{"formula": "Li₄O₅Se", "sg": "C2/c", "case": "free carriers (electrons)", "xc": "HSE06 + SOC", "S (600 K, doping 1e+18 cm⁻³) [uV/K]": -544, "S (600 K, doping 1e+19 cm⁻³) [uV/K]": -347, "S (600 K, doping 1e+20 cm⁻³) [uV/K]": -164, "S (600 K, doping 1e+21 cm⁻³) [uV/K]": -47}
{"formula": "SbF5", "sg": "C2/c", "case": "electrons", "xc": "HSE06 + SOC", "S (600 K, doping 1e+18 cm⁻³) [uV/K]": -560, "S (600 K, doping 1e+19 cm⁻³) [uV/K]": -363, "S (600 K, doping 1e+20 cm⁻³) [uV/K]": -177, "S (600 K, doping 1e+21 cm⁻³) [uV/K]": -55}
{"formula": "HfS₈Zr₃", "sg": "R-3m", "case": "holes", "xc": "HSE06 + SOC", "S (600 K, doping 1e+18 cm⁻³) [uV/K]": 679, "S (600 K, doping 1e+19 cm⁻³) [uV/K]": 481, "S (600 K, doping 1e+20 cm⁻³) [uV/K]": 284, "S (600 K, doping 1e+21 cm⁻³) [uV/K]": 108}
{"formula": "PtSnSe4", "sg": "C2/m", "case": "holes", "xc": "r2SCAN + SOC", "remark": "The undoped crystal's own electrons and holes change the coefficient by 10 μV/K or more up to 10¹⁹ per cm³ at 900 K, and the second set's often at heavier doping and lower temperature too. Those values hang on the gap, and on giving electrons and holes the same relaxation time. r2SCAN usually makes a gap too narrow. HSE06 gives these bands a gap of 0.99 eV", "S (600 K, doping 1e+18 cm⁻³) [uV/K]": 504, "S (600 K, doping 1e+19 cm⁻³) [uV/K]": 315, "S (600 K, doping 1e+20 cm⁻³) [uV/K]": 144, "S (600 K, doping 1e+21 cm⁻³) [uV/K]": 58}
{"formula": "Ba₃Cu₂O₅S₂Sc₂", "sg": "I4/mmm", "case": "holes", "xc": "HSE06 + SOC", "S (600 K, doping 1e+18 cm⁻³) [uV/K]": 661, "S (600 K, doping 1e+19 cm⁻³) [uV/K]": 463, "S (600 K, doping 1e+20 cm⁻³) [uV/K]": 265, "S (600 K, doping 1e+21 cm⁻³) [uV/K]": 78}
{"formula": "thallous dihydrogen phosphate (TlH₂PO₄)", "sg": "P2₁/c", "case": "free carriers (electrons)", "xc": "r2SCAN + SOC", "S (600 K, doping 1e+18 cm⁻³) [uV/K]": -649, "S (600 K, doping 1e+19 cm⁻³) [uV/K]": -451, "S (600 K, doping 1e+20 cm⁻³) [uV/K]": -253, "S (600 K, doping 1e+21 cm⁻³) [uV/K]": -78}
{"formula": "In(NO3)3", "sg": "Cc", "case": "electrons", "xc": "HSE06 + SOC", "remark": "The electrons are so heavy that they may hop rather than move in bands, which the calculation assumes", "S (600 K, doping 1e+18 cm⁻³) [uV/K]": -797, "S (600 K, doping 1e+19 cm⁻³) [uV/K]": -598, "S (600 K, doping 1e+20 cm⁻³) [uV/K]": -400, "S (600 K, doping 1e+21 cm⁻³) [uV/K]": -197}
{"formula": "Ba₃O₆Sb₂", "sg": "P-1", "case": "free carriers (electrons)", "xc": "r2SCAN + SOC", "S (600 K, doping 1e+18 cm⁻³) [uV/K]": -707, "S (600 K, doping 1e+19 cm⁻³) [uV/K]": -508, "S (600 K, doping 1e+20 cm⁻³) [uV/K]": -310, "S (600 K, doping 1e+21 cm⁻³) [uV/K]": -114}
{"formula": "AsNdORu", "sg": "P4/nmm", "case": "free carriers (electrons)", "xc": "HSE06", "S (600 K, doping 1e+18 cm⁻³) [uV/K]": 2, "S (600 K, doping 1e+19 cm⁻³) [uV/K]": 3, "S (600 K, doping 1e+20 cm⁻³) [uV/K]": 3, "S (600 K, doping 1e+21 cm⁻³) [uV/K]": 5}
{"formula": "Mg₂O₈Te₃", "sg": "C2/c", "case": "holes", "xc": "HSE06 + SOC", "S (600 K, doping 1e+18 cm⁻³) [uV/K]": 722, "S (600 K, doping 1e+19 cm⁻³) [uV/K]": 523, "S (600 K, doping 1e+20 cm⁻³) [uV/K]": 326, "S (600 K, doping 1e+21 cm⁻³) [uV/K]": 132}
{"formula": "scandium(III) bromide (ScBr₃)", "sg": "R-3", "case": "free carriers (electrons)", "xc": "r2SCAN + SOC", "S (600 K, doping 1e+18 cm⁻³) [uV/K]": -822, "S (600 K, doping 1e+19 cm⁻³) [uV/K]": -623, "S (600 K, doping 1e+20 cm⁻³) [uV/K]": -425, "S (600 K, doping 1e+21 cm⁻³) [uV/K]": -225}
{"formula": "Cd₄MgS₅", "sg": "R3m", "case": "holes", "xc": "r2SCAN + SOC", "S (600 K, doping 1e+18 cm⁻³) [uV/K]": 653, "S (600 K, doping 1e+19 cm⁻³) [uV/K]": 455, "S (600 K, doping 1e+20 cm⁻³) [uV/K]": 261, "S (600 K, doping 1e+21 cm⁻³) [uV/K]": 113}
{"formula": "Ga₄LiY", "sg": "P-6m2", "case": "holes", "xc": "r2SCAN + SOC", "remark": "The undoped crystal's own electrons and holes change the coefficient by 10 μV/K or more up to 10²⁰ per cm³ at 300 K, up to 10²⁰ at 600 K and up to 10²⁰ at 900 K, and the second set's often at heavier doping and lower temperature too. Those values, of which some even have their sign reversed, hang on the overlap, and on giving electrons and holes the same relaxation time. r2SCAN can close a real gap. HSE06 gives these bands no gap", "S (600 K, doping 1e+18 cm⁻³) [uV/K]": -26, "S (600 K, doping 1e+19 cm⁻³) [uV/K]": -25, "S (600 K, doping 1e+20 cm⁻³) [uV/K]": -20, "S (600 K, doping 1e+21 cm⁻³) [uV/K]": 30}
{"formula": "half-Heusler BiPdSc", "case": "holes", "xc": "HSE06 + SOC", "S (600 K, doping 1e+18 cm⁻³) [uV/K]": 41, "S (600 K, doping 1e+19 cm⁻³) [uV/K]": 146, "S (600 K, doping 1e+20 cm⁻³) [uV/K]": 141, "S (600 K, doping 1e+21 cm⁻³) [uV/K]": 42}
{"formula": "Ca4P6N12S", "sg": "I-43m", "case": "holes", "xc": "r2SCAN + SOC", "S (600 K, doping 1e+18 cm⁻³) [uV/K]": 796, "S (600 K, doping 1e+19 cm⁻³) [uV/K]": 598, "S (600 K, doping 1e+20 cm⁻³) [uV/K]": 400, "S (600 K, doping 1e+21 cm⁻³) [uV/K]": 207}
{"formula": "GePtS₂Se", "sg": "C2/m", "case": "free carriers (electrons)", "xc": "HSE06 + SOC", "S (600 K, doping 1e+18 cm⁻³) [uV/K]": -470, "S (600 K, doping 1e+19 cm⁻³) [uV/K]": -276, "S (600 K, doping 1e+20 cm⁻³) [uV/K]": -115, "S (600 K, doping 1e+21 cm⁻³) [uV/K]": -72}
{"formula": "AlSiP3", "sg": "Pnma", "case": "holes", "xc": "r2SCAN + SOC", "remark": "The undoped crystal's own electrons and holes change the coefficient by 10 μV/K or more up to 10¹⁸ per cm³ at 600 K and up to 10¹⁹ at 900 K, and the second set's often at heavier doping and lower temperature too. Those values hang on the gap, and on giving electrons and holes the same relaxation time. r2SCAN usually makes a gap too narrow. HSE06 gives these bands a gap of 0.87 eV", "S (600 K, doping 1e+18 cm⁻³) [uV/K]": 442, "S (600 K, doping 1e+19 cm⁻³) [uV/K]": 389, "S (600 K, doping 1e+20 cm⁻³) [uV/K]": 197, "S (600 K, doping 1e+21 cm⁻³) [uV/K]": 38}
{"formula": "sodium tellurate(IV) (Na₂TeO₃)", "sg": "P2₁/c", "case": "holes", "xc": "HSE06 + SOC", "S (600 K, doping 1e+18 cm⁻³) [uV/K]": 638, "S (600 K, doping 1e+19 cm⁻³) [uV/K]": 440, "S (600 K, doping 1e+20 cm⁻³) [uV/K]": 246, "S (600 K, doping 1e+21 cm⁻³) [uV/K]": 78}
{"formula": "Ag₂BaF₂Se₂Sr", "sg": "P4mm", "case": "holes", "xc": "HSE06 + SOC", "S (600 K, doping 1e+18 cm⁻³) [uV/K]": 620, "S (600 K, doping 1e+19 cm⁻³) [uV/K]": 423, "S (600 K, doping 1e+20 cm⁻³) [uV/K]": 234, "S (600 K, doping 1e+21 cm⁻³) [uV/K]": 96}
{"formula": "Nb₃O₆Ti", "sg": "R-3", "case": "holes", "xc": "r2SCAN+U + SOC", "remark": "The undoped crystal's own electrons and holes change the coefficient by 10 μV/K or more up to 10¹⁸ per cm³ at 600 K and up to 10²⁰ at 900 K, and the second set's often at heavier doping and lower temperature too. Those values hang on the gap, and on giving electrons and holes the same relaxation time. HSE06 gives these bands a gap of 1.36 eV", "S (600 K, doping 1e+18 cm⁻³) [uV/K]": 509, "S (600 K, doping 1e+19 cm⁻³) [uV/K]": 531, "S (600 K, doping 1e+20 cm⁻³) [uV/K]": 337, "S (600 K, doping 1e+21 cm⁻³) [uV/K]": 140}
{"formula": "K2CdP2O7", "sg": "C2/c", "case": "electrons", "xc": "r2SCAN + SOC", "S (600 K, doping 1e+18 cm⁻³) [uV/K]": -500, "S (600 K, doping 1e+19 cm⁻³) [uV/K]": -304, "S (600 K, doping 1e+20 cm⁻³) [uV/K]": -129}
{"formula": "silver thioaluminate (AgAlS₂)", "sg": "R-3m", "case": "free carriers (electrons)", "xc": "r2SCAN + SOC", "S (600 K, doping 1e+18 cm⁻³) [uV/K]": -610, "S (600 K, doping 1e+19 cm⁻³) [uV/K]": -413, "S (600 K, doping 1e+20 cm⁻³) [uV/K]": -221, "S (600 K, doping 1e+21 cm⁻³) [uV/K]": -73}
{"formula": "Cr₂K₂O₈Pb", "sg": "R-3m", "case": "free carriers (electrons)", "xc": "r2SCAN + SOC", "S (600 K, doping 1e+18 cm⁻³) [uV/K]": -677, "S (600 K, doping 1e+19 cm⁻³) [uV/K]": -478, "S (600 K, doping 1e+20 cm⁻³) [uV/K]": -280, "S (600 K, doping 1e+21 cm⁻³) [uV/K]": -98}
{"formula": "lanthanum yttriate (LaYO₃)", "sg": "Imma", "case": "free carriers (electrons)", "xc": "HSE06 + SOC", "S (600 K, doping 1e+18 cm⁻³) [uV/K]": -558, "S (600 K, doping 1e+19 cm⁻³) [uV/K]": -361, "S (600 K, doping 1e+20 cm⁻³) [uV/K]": -178, "S (600 K, doping 1e+21 cm⁻³) [uV/K]": -71}